Calculated properties

Within DD-PBE0 on HSE06 geometries, the Lu$_{\mathrm{Hf}}$–W$_{\mathrm{Hf}}$ pair in monoclinic hafnium(IV) oxide (space group P2$_{1}$/c) (charge -1, spin 1, about C1 symmetry, nucleus: W with 7 O at 1.99 to 2.19 Å, part of the defect and with the most spin) is found to have a site spin magnetisation (Voronoi-cell integration) of 1.496 electrons.
An O atom (neighbours Ga at 1.95 Å (which has 4 O), In at 2.16 Å (5 O), In at 2.25 Å (5 O), In at 2.34 Å (6 O)) in amorphous InGaZnO4 (cooled at 3 K/ps) (defect-free, quenched sample 7, 1 eV broadening, energy scale calibrated to ZnO's measured peak) was studied in r2SCAN with a full core hole (remark: such values missed their lab check; a learned potential made the glass), where its leading-edge position of the O K-edge XAS at σ$_{abs}$ = 0.25 Mb equals 532.25 eV, its center of gravity of the O K-edge absorption from 528 to 548 eV equals 537.99 eV, its location of the 1st of 2 maxima in the O K-edge absorption cross-section equals 533.7 eV and its O K-edge NEXAFS peak energy (2nd peak out of 2) equals 539.3 eV.
the reaction Mo(N(CH3)2)4* + O* → Mo(CH3NCH2)(N(CH3)2)3* + OH* on Mo(321) precovered with 10.8 O per nm² (1.67 nm² cell) was studied in harmonic transition-state theory on rev-vdW-DF2 (remark: this method missed its lab check on clean surfaces' barriers; the layer rearranges into a higher form than its reference, and a lower one may exist; may be too fast, as any rise to the separated fragments isn't counted), where its log10(k$_{f}$/s⁻¹) at 200 °C, per site at unit coverages equals 1.3, its log10(k$_{f}$/s⁻¹) at 300 °C, per site at unit coverages equals 3.4 and its log10(k$_{f}$/s⁻¹) at 400 °C, per site at unit coverages equals 4.8.
CH3 adsorbed on Al/Sc-terminated Al3Sc(111) precovered with 2.5 Me-amd per nm² (2.03 nm² cell, Me-amd: N,N'-dimethylacetamidinate) was studied in rev-vdW-DF2, where its net adsorbate charge (Bader partitioning of the electron density) equals -0.78 e, its adsorption-induced work function change equals 0.00 eV and its maximum harmonic vibrational wavenumber of the adsorbate equals 2975 cm^-1.